formula & space group & theory & remark & highest zone-center phonon [cm⁻¹] \\
\hline
B$_7$N$_2$P$_3$As$_2$ & R3m & PET-OMAD-S (machine-learned potential) & without LO-TO splitting & 985 \\
Pd$_9$InPb$_2$ & P$\bar{3}$m1 & PET-OMat-S (machine-learned potential) & without LO-TO splitting & 175 \\
ordered Cd$_{0.4}$Zn$_{0.6}$S$_{0.4}$Te$_{0.6}$ & R3m & Stillinger-Weber (force field) & without LO-TO splitting & 416 \\
MgAgCl$_3$ & R$\bar{3}$ & PET-OMAD-S (machine-learned potential) & without LO-TO splitting & 290 \\